Calculated properties

Compound & System & Theory & Remark & Binding energy of occupied level 2, counted from the highest, with levels of like energy grouped [eV] & Binding energy of occupied level 3, counted from the highest, with levels of like energy grouped [eV] & Binding energy of occupied level 4, counted from the highest, with levels of like energy grouped [eV] & Binding energy of occupied level 5, counted from the highest, with levels of like energy grouped [eV] & Binding energy of occupied level 6, counted from the highest, with levels of like energy grouped [eV] & Binding energy of occupied level 7, counted from the highest, with levels of like energy grouped [eV] \\
\hline
gaseous ZnEt(OSiMe3) & name: ethyl(trimethylsiloxo)zinc & G0W0@ωB97X-D3(BJ)//ωB97X-D3(BJ) & not checked against measurements & 10.4 & 11.7 & 12.6 & 12.7 & 13.0 & 13.4 \\